DFT results

Formula & Space group & System & Method & Mean density of states in a window of roughly ±0.4 eV centred on E$_{F}$ [states/eV per atom] \\
\hline
NbSiAs & P4/nmm & In$_{\mathrm{Si}}$, 1 out of 8 & DFT (PBEsol) & 0.262 \\